| compound | space group | functional | work function [eV] |
|---|---|---|---|
| Ge₂Pd₅Tb₂(201̄) | C2/m, no. 12 | r²SCAN | 3.7 |